DFT results

With DD-r2SCANH, we obtain for NaNb3O8 (space group C2/c, no. 15) a calculated E_gap of 5.01 eV.
Calculations on Co4AlIn2Ge (space group Pmmm) with rVV10 yield a mean density of states in a window of roughly ±0.4 eV centred on EF of 0.601 states/eV per atom, a spin polarisation near the Fermi level of 10.28 % and a highest spin moment of any atom of 0.619 μ_B.
With DFT-PBEsol, we obtain for RbCdP (space group P-6m2, no. 187) an elastic stiffness c33 of 40.73 GPa, an elastic stiffness c44 of 11.77 GPa, a Poisson's ratio νH in the Hill approximation of 0.249, a longitudinal sound velocity vl (polycrystalline) of 3.693 km/s, a transverse acoustic velocity vT in polycrystalline form of 2.135 km/s and a θD from the mean sound velocity of 228.5 K.
Calculations on hexagonal graphite (C) ([11-20]–[0001] shear strain: +1.2%) with r2SCAN+rVV10 yield a lowest Γ-point phonon frequency excluding acoustic modes (imaginary reported as negative) of 47.02 cm⁻¹.
Calculations on MgCd3Zn2Se6 (space group P3m1, no. 156) with r2SCAN+rVV10 yield a hole effective mass (harmonic mean over directions) of 0.381 m₀.
With DFT-PBEsol, we obtain for Sr4MgCdP2As2 (space group Pm, no. 6) (remark: without LO-TO splitting) a maximum zone-center phonon frequency (no LO-TO splitting) of 324 cm⁻¹.
With MACE-MPA-0 (machine-learned potential), we obtain for RhCd2 (space group P4/mmm, no. 123) a θD from the mean sound velocity of 241.8 K.
Calculations on CdN6 (space group C2, no. 5) (ε = +2.4% along [100], all other strain components zero) with DFT-r2SCAN yield a ΔE vs. the undeformed cell of 1.126 meV per atom and a uniaxial stress (tension positive) of 1.046 GPa.
Calculations on CuAgZnGeS4 (space group I-4, no. 82) ([110]–[001] shear strain: +3.38%) with HISS (remark: without LO-TO splitting) yield a maximum zone-center phonon frequency (no LO-TO splitting) of 400 cm⁻¹.
Calculations on elpasolite Cs2NaYF6 with DFT-PBEsol yield a mean atomic volume of 18.3 Å³/atom.
Calculations on KIn4I5 (space group I4/m) with DFT-r2SCAN yield a mean atomic volume of 43.0 Å³/atom.
Calculations on hexagonal delafossite ScCuO2 ([1-100] axis strained uniaxially by -3%) with DFT-PBEsol yield a lowest Γ-point phonon frequency excluding acoustic modes (imaginary reported as negative) of 50.68 cm⁻¹, a mean electronic dielectric constant ε∞ of 6.171 and a polarization-averaged long-wavelength refractive index of 2.484.